DFT results

free-standing rhombohedral (R3) HfO2(111) slab with 8 cation layers, indices referred to a 5.1 × 5.1 × 5.1 Å cell, clean surfaces, faces labeled by the as-cut polarization / r2SCAN+rVV10 (remark: not checked against measurements; the film left that phase as it relaxed, and what it became depends on the search) / excess normal force per unit width per face along the 7.13 Å cell edge (positive in tension): -3.43 N/m / surface excess stress per side of the slab, at right angles to the 7.13 Å cell axis (negative if compressive): -0.30 N/m / excess shear stress per face along the 7.13 Å cell edge (absolute value): 2.24 N/m